First-principles data

r2SCAN predicts that LaMgZn2Al [I-4m2] has a mean Bader atomic volume of lanthanum of 24.4 Å³, a mean Bader atomic volume of magnesium of 7.3 Å³, a mean Bader atomic volume of zinc of 26.7 Å³ and a mean Bader atomic volume of aluminum of 20.9 Å³.

r²SCAN+rVV10 predicts that Cu2HgSnTe2S2 [C2] has a mean Bader atomic volume of copper of 15.5 Å³, a mean Bader atomic volume of mercury of 26.5 Å³, a mean Bader atomic volume of tin of 22.8 Å³, a mean Bader atomic volume of tellurium of 35.1 Å³ and a mean Bader atomic volume of sulfur of 25.2 Å³.

r2SCAN predicts that BiHgF5 [C2/c] has a mean Bader atomic volume of bismuth of 17.8 Å³, a mean Bader atomic volume of mercury of 18.5 Å³ and a mean Bader atomic volume of fluorine of 13.4 Å³.

r²SCAN+rVV10 gives C14H16MgN2O12 [P-1] a mean Bader atomic volume of nitrogen of 6.3 Å³, a mean Bader atomic volume of hydrogen of 3.9 Å³, a mean Bader atomic volume of magnesium of 4.6 Å³, a mean Bader atomic volume of carbon of 10.0 Å³ and a mean Bader atomic volume of oxygen of 16.2 Å³.

r²SCAN+rVV10 predicts that Eu(NH3)2Cl2 [C2/m] has a mean Bader atomic volume of europium of 20.6 Å³, a mean Bader atomic volume of nitrogen of 19.9 Å³, a mean Bader atomic volume of hydrogen of 4.1 Å³ and a mean Bader atomic volume of chlorine of 36.5 Å³.

r2SCAN gives rubidium bismuth molybdate [P21/c] a mean Bader atomic volume of rubidium of 25.5 Å³, a mean Bader atomic volume of bismuth of 16.8 Å³, a mean Bader atomic volume of molybdenum of 10.1 Å³ and a mean Bader atomic volume of oxygen of 15.4 Å³.

r2SCAN gives Sm2Co3Ge5 [Ibam] a mean Bader atomic volume of samarium of 17.5 Å³, a mean Bader atomic volume of cobalt of 13.9 Å³ and a mean Bader atomic volume of germanium of 17.7 Å³.

r²SCAN+rVV10 gives Se2F [P1] a mean Bader atomic volume of selenium of 25.5 Å³ and a mean Bader atomic volume of fluorine of 15.3 Å³.

r2SCAN gives YCu3 [Pmmn] a mean Bader atomic volume of yttrium of 15.9 Å³ and a mean Bader atomic volume of copper of 16.7 Å³.

r²SCAN+rVV10 gives C9H20O4S2 [P-1] a mean Bader atomic volume of carbon of 9.1 Å³, a mean Bader atomic volume of hydrogen of 6.2 Å³, a mean Bader atomic volume of oxygen of 17.1 Å³ and a mean Bader atomic volume of sulfur of 6.7 Å³.

r2SCAN predicts that sodium yttrium sulfate [P21/m] has a mean Bader atomic volume of sodium of 8.7 Å³, a mean Bader atomic volume of yttrium of 12.3 Å³, a mean Bader atomic volume of sulfur of 3.4 Å³ and a mean Bader atomic volume of oxygen of 15.6 Å³.

r2SCAN gives Al2SnO4F2 [Pnma] a mean Bader atomic volume of aluminum of 3.2 Å³, a mean Bader atomic volume of tin of 12.4 Å³, a mean Bader atomic volume of oxygen of 13.8 Å³ and a mean Bader atomic volume of fluorine of 13.5 Å³.

r²SCAN+rVV10 predicts that KNH2SeO3 [P21/c] has a mean Bader atomic volume of potassium of 19.3 Å³, a mean Bader atomic volume of nitrogen of 18.3 Å³, a mean Bader atomic volume of hydrogen of 2.7 Å³, a mean Bader atomic volume of selenium of 8.9 Å³ and a mean Bader atomic volume of oxygen of 17.5 Å³.

r2SCAN predicts that Y3RhPt2Zn2Sn [Amm2] has a mean Bader atomic volume of yttrium of 15.0 Å³, a mean Bader atomic volume of rhodium of 22.4 Å³, a mean Bader atomic volume of platinum of 28.2 Å³, a mean Bader atomic volume of zinc of 16.9 Å³ and a mean Bader atomic volume of tin of 22.8 Å³.

r²SCAN+rVV10 gives Y6As2Te3Se [C2/m] a mean Bader atomic volume of yttrium of 16.5 Å³, a mean Bader atomic volume of arsenic of 33.8 Å³, a mean Bader atomic volume of tellurium of 40.0 Å³ and a mean Bader atomic volume of selenium of 32.2 Å³.

r2SCAN predicts that La3Cu4 [Cmcm] has a mean Bader atomic volume of lanthanum of 25.0 Å³ and a mean Bader atomic volume of copper of 19.7 Å³.